DFT results

According to r2SCAN, an interstitial O solute at the (011) twin grain boundary in C54-type TiSi2 (3.53 solute atoms per nm², with a the shortest axis and c the longest) has a shortest oxygen-silicon distance of 1.70 Å, a shortest oxygen-titanium distance of 2.11 Å, a Bader charge on the oxygen solute of -1.74 e and a grain boundary expansion relative to the clean boundary, measured along the boundary normal of 0.18 Å. According to r2SCAN, O trapped at a vacancy of Si in RuSi (space group Pm-3m) (O next to 1 Si) has a shortest oxygen-silicon distance of 1.66 Å, an O distance to the closest unrelaxed Si site (occupied sites only) of 1.35 Å and a separation between the oxygen atom and the closest vacant silicon lattice site of 1.6 Å.